{"formula": "diamond cubic Si", "sg": "Fd-3m", "case": "Na migration by the interstitial mechanism, path: the lowest for long-range travel, charge +1", "xc": "r2SCAN meta-GGA", "remark": "this method missed its lab check", "migration volume (positive if pressure raises the barrier) [Å³]": 3.5, "slope of the migration barrier with tensile biaxial strain in the (001) plane [meV/%]": -27, "slope of the migration barrier with tensile strain under uniaxial stress along [110] (minimum over orientations) [meV/%]": -51, "slope of the migration barrier with tensile strain under uniaxial stress along [110] (maximum over orientations) [meV/%]": 26}
{"formula": "Zr(NMe2)4 adsorbed on hydroxylated bixbyite Y2O3(111), with 3.1 bridging OH per nm²", "case": "coverage 0.52 per nm², intact", "xc": "r²SCAN+rVV10", "deformation energy of the surface [eV]": 1.66, "deformation energy of the adsorbate [eV]": 2.83, "interaction energy of the deformed adsorbate and surface [eV]": -7.08, "nonlocal dispersion term of the adsorption energy [eV]": -1.05}
{"formula": "the reaction CH3OH* → CH3* + OH* on Rh(111) precovered with 1.9 acac per nm²", "case": "1.57 nm² cell, acac: acetylacetonate", "xc": "rev-vdW-DF2", "remark": "not checked against measurements", "reaction energy (each species adsorbed separately) [eV]": -0.03}
{"formula": "HfO₂(001) thin-film capacitor (polar Pca21 phase, LaO-terminated LaNiO₃(001) electrodes, short-circuited)", "case": "8 cation planes thick, cubic perovskite LaNiO3 strained to fit the film, abrupt single-domain model, polarization counted from cubic fluorite", "xc": "LDA on r²SCAN+rVV10 geometries", "remark": "not checked against measurements; the electrode is strained by up to 6.6%; an electrode reconstructed", "out-of-plane electric field in the film (negative if it opposes the polarization) [MV/cm]": -1.7}